compound, space group, functional, result
Ni₅RhPt₆, "Immm, #71", r²SCAN, zz component of the Rh electric-field-gradient tensor in its principal axis system 2.40 ×10²¹ V/m²; EFG asymmetry (Rh) 0.92
Ca₂ZnSb, "Amm2, #38", r²SCAN+rVV10, zz component of the Zn electric-field-gradient tensor in its principal axis system 2.28 ×10²¹ V/m²; EFG asymmetry (Zn) 0.63; Zn quadrupolar coupling constant C_Q (absolute value) 6.74 MHz; max. NQR freq. (Zn) 1.89 MHz; zz component of the Sb electric-field-gradient tensor in its principal axis system -9.88 ×10²¹ V/m²; EFG asymmetry (Sb) 0.13
La₃WO₆Cl₃, "P6₃/m, #176", r²SCAN, zz component of the La electric-field-gradient tensor in its principal axis system -3.41 ×10²¹ V/m²; EFG asymmetry (La) 0.50; La quadrupolar coupling constant C_Q (absolute value) 17.0 MHz; max. NQR freq. (La) 3.55 MHz; zz component of the W electric-field-gradient tensor in its principal axis system -48.4 ×10²¹ V/m²; EFG asymmetry (W) 0.00
Fr₃CoH₆, "Fm3̄m, #225", r²SCAN, zz component of the Co electric-field-gradient tensor in its principal axis system 0.00 ×10²¹ V/m²; zz component of the H electric-field-gradient tensor in its principal axis system 1.07 ×10²¹ V/m²; EFG asymmetry (H) 0.00; H quadrupolar coupling constant C_Q (absolute value) 0.074 MHz; max. NQR freq. (H) 0.056 MHz
ScZrRu, Ima2, r²SCAN, zz component of the Sc electric-field-gradient tensor in its principal axis system 3.61 ×10²¹ V/m²; EFG asymmetry (Sc) 1; Sc quadrupolar coupling constant C_Q (absolute value) 19.2 MHz; max. NQR freq. (Sc) 3.67 MHz; zz component of the Zr electric-field-gradient tensor in its principal axis system -8.47 ×10²¹ V/m²; EFG asymmetry (Zr) 0.91
C₁₄H₁₂ClNO₂S, "P1̄, #2", r²SCAN+rVV10, zz component of the N electric-field-gradient tensor in its principal axis system -6.55 ×10²¹ V/m²; EFG asymmetry (N) 0.39; N quadrupolar coupling constant C_Q (absolute value) 3.24 MHz; max. NQR freq. (N) 2.74 MHz; zz component of the S electric-field-gradient tensor in its principal axis system -23.3 ×10²¹ V/m²; EFG asymmetry (S) 0.77
C₁₈H₁₀F₂N₂O₄, "P2₁/c, #14", r²SCAN+rVV10, zz component of the N electric-field-gradient tensor in its principal axis system -8.04 ×10²¹ V/m²; EFG asymmetry (N) 0.29; N quadrupolar coupling constant C_Q (absolute value) 3.97 MHz; max. NQR freq. (N) 3.26 MHz; zz component of the F electric-field-gradient tensor in its principal axis system 28.5 ×10²¹ V/m²; EFG asymmetry (F) 0.14
LaPd₂Sb₂, "I4/mmm, #139", r²SCAN, zz component of the La electric-field-gradient tensor in its principal axis system -1.19 ×10²¹ V/m²; EFG asymmetry (La) 0.00; La quadrupolar coupling constant C_Q (absolute value) 5.91 MHz; max. NQR freq. (La) 1.27 MHz; zz component of the Pd electric-field-gradient tensor in its principal axis system -0.31 ×10²¹ V/m²; EFG asymmetry (Pd) 0.00
HfZr3Zn2, P4/mmm, r²SCAN, zz component of the Zn electric-field-gradient tensor in its principal axis system -1.46 ×10²¹ V/m²; EFG asymmetry (Zn) 0.00; Zn quadrupolar coupling constant C_Q (absolute value) 4.32 MHz; max. NQR freq. (Zn) 1.30 MHz
Ac₃Mg₂TaO₉, "P3̄m1, #164", r²SCAN, zz component of the Mg electric-field-gradient tensor in its principal axis system 0.007 ×10²¹ V/m²; EFG asymmetry (Mg) 0.00; Mg quadrupolar coupling constant C_Q (absolute value) 0.032 MHz; max. NQR freq. (Mg) 0.010 MHz; zz component of the Ta electric-field-gradient tensor in its principal axis system -4.11 ×10²¹ V/m²; EFG asymmetry (Ta) 0.00
C₄H₃CuI₂N₂, "P2₁2₁2₁, #19", r²SCAN+rVV10, zz component of the Cu electric-field-gradient tensor in its principal axis system -4.53 ×10²¹ V/m²; EFG asymmetry (Cu) 0.58; Cu quadrupolar coupling constant C_Q (absolute value) 24.1 MHz; max. NQR freq. (Cu) 12.7 MHz
La₃Y₂Sb₃, "P6₃/mcm, #193", r²SCAN+rVV10, zz component of the La electric-field-gradient tensor in its principal axis system -7.32 ×10²¹ V/m²; EFG asymmetry (La) 0.27; La quadrupolar coupling constant C_Q (absolute value) 36.5 MHz; max. NQR freq. (La) 7.76 MHz; zz component of the Y electric-field-gradient tensor in its principal axis system 2.03 ×10²¹ V/m²; EFG asymmetry (Y) 0.08